First-principles data

Mn$_{2}$Fe$_{3}$Al$_{4}$ (space group P-3m1) by DFT-PBEsol (remark: without LO-TO splitting) => maximum zone-center phonon frequency (no LO-TO splitting) 392 cm^-1
V$_{5}$Co (space group Cmmm) by PET-OMat-S (machine-learned potential) (remark: without LO-TO splitting) => maximum zone-center phonon frequency (no LO-TO splitting) 306 cm^-1
Ti$_{2}$SnO$_{6}$ (space group P-31m) by rigid-ion Morse (force field) (remark: without LO-TO splitting) => maximum zone-center phonon frequency (no LO-TO splitting) 821 cm^-1
WCoPt (space group Imm2) by PET-OMat-S (machine-learned potential) (remark: without LO-TO splitting) => maximum zone-center phonon frequency (no LO-TO splitting) 211 cm^-1
Ge3SiC (space group Cm) by MACE-MPA-0 (machine-learned potential) (remark: without LO-TO splitting) => maximum zone-center phonon frequency (no LO-TO splitting) 558 cm^-1
Ag$_{3}$Cd$_{2}$BiO$_{6}$ (space group C2/m) by MACE-MPA-0 (machine-learned potential) (remark: without LO-TO splitting) => maximum zone-center phonon frequency (no LO-TO splitting) 521 cm^-1
Ba$_{4}$Au$_{3}$ (space group R-3m) by PET-OMat-S (machine-learned potential) (remark: without LO-TO splitting) => maximum zone-center phonon frequency (no LO-TO splitting) 84 cm^-1
Nb2MoCo (space group Fm-3m) by DFT-PBEsol (remark: without LO-TO splitting) => maximum zone-center phonon frequency (no LO-TO splitting) 230 cm^-1